First-principles data

| compound | space group | system | functional | result |
|---|---|---|---|---|
| (301)-oriented Ca6AgIn2 surface | P42/mnm | - | r2SCAN | γ_surf 0.6 J/m² |
| ZnV4S8 | F-43m | - | r2SCAN | V/N 18 Å³ per atom |
| Na2MgSn | P63/mmc | - | r²SCAN+rVV10 | bulk modulus B0 27 GPa |
| In2Se2S | P61 | - | DD-RSH-CAM with spin-orbit coupling | calculated Eg^dir − Eg (DD-RSH-CAM) 0.06 eV |
| LaV3O9 | P21/m | - | HSE06 | calculated E_gap 4.2 eV |
| LiHf2Co2CuSn2 | R3m | - | r2SCAN | net spin moment 0.0 μB per atom |
| InSn7As2 | P1 | - | r²SCAN+rVV10 | net spin moment 0.0 μB per atom |
| Be2TiGeN4 | Pmn21 | temperature: 300, grain: 20 | Boltzmann equation in PET-MAD, on a structure that the potential relaxed and DFT didn't | orientationally averaged lattice thermal conductivity κ_lat with grain-boundary scattering (d = 20 nm, T = 300 K, ML potential, BTE) 8.81 W/m·K |
| Mn4FeS5 | C2/m | - | r2SCAN | net spin moment 0.0 μB per atom |
| SrLaNb2O3N3 | Pmc21 | - | HSE06 | calculated minimum vertical gap between the valence and conduction bands 2.72 eV; calculated band gap in the presence of spin-orbit coupling 2.69 eV; density ρ 6.29 g/cm3; formation energy with respect to competing phases -6 meV/atom |
| As2SeS2 | C2/m | - | r²SCAN+rVV10 | bulk modulus B0 24 GPa |
| Na6LiSc14As7S14 | R3 | (2-1-16) surface | r²SCAN+rVV10 | γ_surf 0.8 J/m² |